Within DFT-r2SCAN, AgAsS (space group Pnma) is found to have a lattice constant a of 12.03 Å, a lattice constant b of 3.873 Å and a lattice constant c of 6.039 Å.
A Ta dopant on a Nb site (Ta_Nb) (next to 4 C and 2 N) in Ti3NbC2N2 (space group Pm) (1 of 4 replaced) was studied in DFT-r2SCAN, where its lattice constant a equals 6.120 Å, its lattice constant b equals 4.325 Å, its lattice constant c equals 6.844 Å, its mean distance from the doped site to its 6 nearest neighbours equals 2.164 Å and its change in volume per atom equals -0.061 %.
La6Bi3SbTe2 (space group C2/m) was studied in DFT-r2SCAN, where its lattice constant a equals 20.30 Å, its lattice constant b equals 4.665 Å and its lattice constant c equals 9.313 Å.
A Cu dopant on a Pt site (Cu_Pt) in filled skutterudite BaPt4Ge12 (1 of 8 replaced) was studied in DFT-r2SCAN, where its lattice constant a equals 8.701 Å, its mean distance from the doped site to its 6 nearest neighbours equals 2.475 Å and its change in volume per atom equals -0.582 %.
IrCu7 (space group P4/mmm) was studied in DFT-r2SCAN, where its lattice constant a equals 3.640 Å and its lattice constant c equals 7.190 Å.
A Br dopant on a Se site (Br_Se) in AgAlGeSe4 (space group I-4) (1 of 20 replaced) was studied in DFT-HSE06, where its lattice constant a equals 5.904 Å, its lattice constant c equals 10.53 Å, its mean distance from the doped site to its 3 nearest neighbours equals 2.746 Å and its change in volume per atom equals 2.035 %.
A Lu dopant on a Ca site (Lu_Ca) in CaCrF5 (space group C2/c) (1 of 4 replaced) was studied in DFT-r2SCAN, where its lattice constant a equals 8.969 Å, its lattice constant b equals 6.419 Å, its lattice constant c equals 7.639 Å, its mean distance from the doped site to its 7 nearest neighbours equals 2.207 Å and its change in volume per atom equals 0.778 %.
YCo2Ga2 (space group I4/mmm) was studied in DFT-PBEsol, where its lattice constant a equals 4.000 Å, its lattice constant c equals 9.729 Å, its density equals 7.386 g/cm³, its mean distance to the nearest neighbour equals 2.471 Å and its shortest distance between two atoms equals 2.314 Å.
A Mn dopant on a Cr site (Mn_Cr) in Ta2CrFe3 (space group R-3m) (1 of 4 replaced) was studied in DFT-PBEsol, where its lattice constant a equals 4.790 Å, its lattice constant c equals 11.35 Å, its mean distance from the doped site to its 6 nearest neighbours equals 2.345 Å and its change in volume per atom equals -0.330 %.
Within DFT-r2SCAN, a Po dopant on a S site (Po_S) in a sheet of Re2SSeTe2 (1 of 6 replaced) is found to have a lattice constant a of 6.825 Å, a lattice constant b of 7.032 Å, a height between the outermost atoms of 4.021 Å, a mean distance from the doped site to its 3 nearest neighbours of 2.745 Å and a change in area per atom of 0.644 %.
Within DFT-r2SCAN, MoSiC2 (space group R3m) is found to have a lattice constant a of 3.118 Å and a lattice constant c of 32.87 Å.
An As dopant on a S site (As_S) (site 4 of 4) in W2SnS4Se2 (space group P1) (1 of 16 replaced) was studied in r²SCAN+rVV10, where its lattice constant a equals 3.364 Å, its lattice constant b equals 6.485 Å, its lattice constant c equals 9.341 Å and its change in volume per atom equals 1.747 %.
Ca3Ir2B (space group C2/c) was studied in DFT-r2SCAN, where its lattice constant a equals 9.291 Å, its lattice constant b equals 8.399 Å and its lattice constant c equals 6.920 Å.
Sb substituting for As in Sc3AsTe3 (space group P21/m) (1 in 4) was studied in DFT-r2SCAN, where its lattice constant a equals 8.241 Å, its lattice constant b equals 4.070 Å, its lattice constant c equals 11.52 Å, its mean distance from the doped site to its 6 nearest neighbours equals 2.897 Å and its change in volume per atom equals 1.946 %.
Within DFT-r2SCAN, FeCoNi4S8 (space group I-4m2) is found to have a lattice constant a of 6.597 Å and a lattice constant c of 9.329 Å.
Within DFT-r2SCAN, a Ba dopant on a Sr site (Ba_Sr) in Sr2AuCu3Sn4 (space group C222) (1 of 6 replaced) is found to have a lattice constant a of 6.499 Å, a lattice constant b of 6.502 Å, a lattice constant c of 10.90 Å, a mean distance from the doped site to its 16 nearest neighbours of 3.558 Å and a change in volume per atom of 1.029 %.
TaCo2In (space group Fm-3m) was studied in DFT-r2SCAN, where its lattice constant a equals 6.128 Å.
Within DFT-r2SCAN, Y2Ni4AlSi3 (space group P-4m2) is found to have a lattice constant a of 3.939 Å and a lattice constant c of 9.651 Å.
Hf3TaRu2 (space group P4/mmm) was studied in DFT-PBEsol, where its lattice constant a equals 3.205 Å and its lattice constant c equals 10.20 Å.
Ru substituting for Rh in RhIn2 (space group P4/mmm) (1 in 8) was studied in DFT-r2SCAN, where its lattice constant a equals 4.589 Å, its lattice constant c equals 3.008 Å, its mean distance from the doped site to its 10 nearest neighbours equals 2.796 Å and its change in volume per atom equals -0.079 %.
Fe substituting for Ir (site 1 of 3) in Ir5Al (space group Cmmm) (1 in 30) was studied in DFT-r2SCAN, where its lattice constant a equals 3.847 Å, its lattice constant b equals 11.54 Å, its lattice constant c equals 3.811 Å, its mean distance from the doped site to its 12 nearest neighbours equals 2.716 Å and its change in volume per atom equals -0.257 %.
A Sb dopant on a Se site (Sb_Se) (site 1 of 2) in a sheet of Ge4SSe2Te (1 of 8 replaced) was studied in DFT-PBEsol, where its lattice constant a equals 3.943 Å, its lattice constant b equals 8.248 Å, its height between the outermost atoms equals 3.128 Å, its mean distance from the doped site to its 3 nearest neighbours equals 2.804 Å and its change in area per atom equals -0.322 %.
La5Ir2Sn (space group Fmmm) was studied in DFT-r2SCAN, where its lattice constant a equals 11.49 Å, its lattice constant b equals 11.50 Å and its lattice constant c equals 14.17 Å.
YCoRuGe2 (space group I-4m2) was studied in DFT-r2SCAN, where its lattice constant a equals 4.074 Å and its lattice constant c equals 10.02 Å.